DFT results

As measured, TaS2 (P-3m1) has a density of 7.16 g/cm³ (1s, x-ray) and a = 3.346, c = 5.86 Å (α, CdI2 type (C6), X-ray diffraction).
Task: estimate the PBE+D3(BJ) result for 1T-TaS2 (space group P-3m1).
Answer: crystal density 7.342 g/cc, mean nearest-neighbor separation 2.466 Å, cell length a 3.327 Å, c lattice constant 5.783 Å and minimum nearest-neighbour distance for Ta 2.466 Å

Experiment gives WP2 (phase not stated) a density of 9.17 g/cm³ (X-ray).
Task: estimate the PBE+D3(BJ) result for WP2 (space group I4/mmm).
Answer: crystal density 10.23 g/cc, mean nearest-neighbor separation 2.580 Å, cell length a 3.198 Å, c lattice constant 7.800 Å and avg. NN distance at the P site (4 neighbors) 2.587 Å

As measured, unstrained Ge3N4 (γ, spinel, Fd-3m) has a density of 6.57 g/cm³.
Q: What does PBEsol give for γ-Ge₃N₄ (space group Fd3̄m, cubic) (-1.5% uniaxial strain along [001])?
A: The crystal density is 6.522 g/cc, the mean nearest-neighbor separation is 1.922 Å, the shortest N nearest-neighbour distance is 1.900 Å, the longest N–neighbour distance in the first coordination sphere is 2.000 Å and the mean strain normal to the load axis is 0.468 %.

Task: estimate the r2SCAN result for Mg₃PtSe₂Te₂ (space group Pmmm, orthorhombic).
Answer: crystal density 6.231 g/cc, mean nearest-neighbor separation 2.763 Å, cell length a 4.032 Å, length of lattice vector b 5.626 Å, c lattice constant 8.003 Å and avg. NN distance at the Pt site (6 neighbors) 2.733 Å